DFT results

We ran DFT-r2SCAN on a (131)-oriented Cr2VC surface (space group Cmcm, orthorhombic) (without spin polarization) and found that its work function Φ is 4.32 eV.